Computed values

| Crystal | Case | Theory | Remark | Result |
|---|---|---|---|---|
| Al-terminated (110) facet of γ-phase TiAl with adsorbed F atoms | lateral cell area: 1.37 nm² | optB88-vdW//rev-vdW-DF2 | not checked against measurements; the surface itself rearranges; may be far too high, as forms that rebuild the surface were set aside | adlayer formation energy per adsorbate at 23.4/nm², with gas-phase F₂ as the reference state -4.56 eV |
| atomic H adlayer on Mo(321) | lateral cell area: 1.11 nm² | RPBE//rev-vdW-DF2 | - | adlayer formation energy per adsorbate at 16.2/nm², with gas-phase H₂ as the reference state -0.52 eV; adlayer formation energy per adsorbate at 21.6/nm², with gas-phase H₂ as the reference state -0.39 eV; adlayer formation energy per adsorbate at 23.4/nm², with gas-phase H₂ as the reference state -0.33 eV |
| CN overlayer on Ru(101̄5) | lateral cell area: 1.35 nm² | optB88-vdW//rev-vdW-DF2 | - | average formation energy per adsorbate at a coverage of 0.7 nm⁻², relative to gas-phase CH₄, NH₃ and H₂ 0.80 eV; average formation energy per adsorbate at a coverage of 3.0 nm⁻², relative to gas-phase CH₄, NH₃ and H₂ 0.98 eV; average formation energy per adsorbate at a coverage of 5.9 nm⁻², relative to gas-phase CH₄, NH₃ and H₂ 1.35 eV; average formation energy per adsorbate at a coverage of 7.4 nm⁻², relative to gas-phase CH₄, NH₃ and H₂ 1.54 eV; average formation energy per adsorbate at a coverage of 8.9 nm⁻², relative to gas-phase CH₄, NH₃ and H₂ 1.74 eV |
| an adlayer of WCp on W(110) | 1.78 nm² cell | r2SCAN+rVV10//rev-vdW-DF2 | not checked against measurements | mean reaction energy per adsorbate for forming the adlayer from W(s), CH₄(g) and H₂(g), at 5.1 nm⁻² 5.92 eV |
| SiH₃ adlayer on the Mo/Si-terminated (110) surface of tetragonal MoSi₂ | lateral cell area: 1.25 nm² | r2SCAN+rVV10//rev-vdW-DF2 | not checked against measurements | average formation energy per adsorbate at a coverage of 6.4 nm⁻², relative to gas-phase SiH₄ and H₂ -0.95 eV; average formation energy per adsorbate at a coverage of 7.2 nm⁻², relative to gas-phase SiH₄ and H₂ -0.80 eV; average formation energy per adsorbate at a coverage of 8.0 nm⁻², relative to gas-phase SiH₄ and H₂ -0.66 eV |
| SiH₃ overlayer on NiSi(010) (mixed Ni/Si termination, b < a < c) | lateral cell area: 1.16 nm² | optB88-vdW//rev-vdW-DF2 | not checked against measurements; at best metastable in rev-vdW-DF2 | average formation energy per adsorbate at a coverage of 0.9 nm⁻², relative to gas-phase SiH₄ and H₂ -0.80 eV; average formation energy per adsorbate at a coverage of 2.6 nm⁻², relative to gas-phase SiH₄ and H₂ -0.81 eV; average formation energy per adsorbate at a coverage of 6.1 nm⁻², relative to gas-phase SiH₄ and H₂ -0.72 eV; average formation energy per adsorbate at a coverage of 7.8 nm⁻², relative to gas-phase SiH₄ and H₂ -0.49 eV |
| CHC on CsCl-type RuSi(110) with mixed Ru/Si termination | lateral cell area: 0.97 nm² | rev-vdW-DF2 | not checked against measurements; the surface itself rearranges; at best metastable in rev-vdW-DF2 | average formation energy per adsorbate at a coverage of 9.3 nm⁻², relative to gas-phase CH₄ and H₂ 3.90 eV |
| adlayer of acac on the Al/Sc-terminated Al₃Sc(111) surface | 2.03 nm² cell, acac: acetylacetonate | RPBE//rev-vdW-DF2 | not checked against measurements | average formation energy per adsorbate at a coverage of 3.9 nm⁻², relative to gas-phase CH₄, H₂O and H₂ 6.22 eV |